compound, space group, functional, result
NaMnF3 (sodium trifluoromanganate), Pnma, r²SCAN+U, electron density of states mass 0.54 m_e; effective density of conduction states at 300 K 9.9e+18 per cm³; distance to the next conduction band of its spin 1.67 eV; hole mass 14 m_e; hole density of states mass 15 m_e; effective density of valence states at 300 K 1.4e+21 per cm³
K3MgCl5, I4/mcm, r²SCAN+rVV10, electron density of states mass 0.43 m_e; effective density of conduction states at 300 K 7.1e+18 per cm³; distance to the next conduction band 1.75 eV; hole mass 4.3 m_e; hole density of states mass 3.4 m_e; effective density of valence states at 300 K 1.6e+20 per cm³
Sr2IrTaO6, C2/m, r2SCAN meta-GGA, electron density of states mass 1.7 m_e; effective density of conduction states at 300 K 5.7e+19 per cm³; distance to the next conduction band 0.17 eV; hole mass 2.2 m_e; hole density of states mass 7.3 m_e; effective density of valence states at 300 K 5e+20 per cm³
spinel cadmium indium selenide, Fd-3m, r²SCAN+rVV10, electron density of states mass 0.075 m_e; effective density of conduction states at 300 K 5.2e+17 per cm³; distance to the next conduction band 0.77 eV; hole mass 1.1 m_e; hole density of states mass 6.9 m_e; effective density of valence states at 300 K 4.5e+20 per cm³
ErBi2O4Br, P4/mmm, r2SCAN meta-GGA, electron density of states mass 0.28 m_e; effective density of conduction states at 300 K 3.7e+18 per cm³; distance to the next conduction band 2.05 eV; hole mass 0.97 m_e; hole density of states mass 1.9 m_e; effective density of valence states at 300 K 6.4e+19 per cm³
InMoO4, P21/c, r²SCAN+U, electron density of states mass 1.8 m_e; effective density of conduction states at 300 K 6e+19 per cm³; distance to the next conduction band of its spin 0.06 eV; distance to the conduction bottom of the other spin 0.51 eV; hole mass 3.9 m_e; hole density of states mass 4.7 m_e
(N2H6)(AsF3)F2, Ama2, r²SCAN+rVV10, electron density of states mass 1.7 m_e; effective density of conduction states at 300 K 5.4e+19 per cm³; distance to the next conduction band 0.00 eV; hole mass 4.9 m_e; hole density of states mass 7.2 m_e; effective density of valence states at 300 K 4.8e+20 per cm³
SrSnSiS4, P21/m, r2SCAN meta-GGA, electron density of states mass 2.0 m_e; effective density of conduction states at 300 K 6.9e+19 per cm³; distance to the next conduction band 0.30 eV; hole mass 0.96 m_e; hole density of states mass 1.5 m_e; effective density of valence states at 300 K 4.5e+19 per cm³